First-principles data

formula; space group; case; functional; result
monoclinic ordered Sc₀.₅Al₀.₅BN₂; Pm; [001] axis strained by -3%, remaining dimensions unchanged; DFT-PBEsol; "strain energy 10.61 meV atom⁻¹; σ (uniaxial, tension positive) -12.85 GPa"
LiAgNb2O6; R3; +3.6% biaxial strain in the (0001) plane; DFT-PBE; "strain energy 25.75 meV atom⁻¹; average in-plane stress (tensile positive) 8.939 GPa"
rhombohedral ordered Mg₀.₅Zn₀.₅SnO₃; R3; (0001) biaxial strain, ε = +1.2%; rigid-ion Morse (force field); "strain energy 3.445 meV atom⁻¹; average in-plane stress (tensile positive) 4.004 GPa"
monoclinic ordered PtPdGe₀.₅Si₁.₅; Pm; (001) biaxial strain, ε = -4.5%; PET-OMAD-S (machine-learned potential); "strain energy 42.72 meV atom⁻¹; average in-plane stress (tensile positive) -10.06 GPa"